Formula	Space group	System	Theory	Result
ordered Hg0.4Zn0.6Se0.6Te0.4(010)	Cm, No. 8	6.3 Å film	r2SCAN	γ_surf 0.28 J m-2
CsTlZn2Sb2(11-20)	P-3m1, No. 164	9.0 Å film	PBEsol	γ_surf 0.39 J m-2
ordered Mg0.125Cd0.5Hg0.375S	P3m1, No. 156	neutral Hg antisite on the Cd site (Hg_Cd) (site 4 of 4), 48-atom cell, from the pure elements	SevenNet-l3i5 (machine-learned potential)	formation energy E_f 1.03 eV
Zr3RuO	Cmcm, No. 63	-	HSE12	calculated band gap E_g 0.00 eV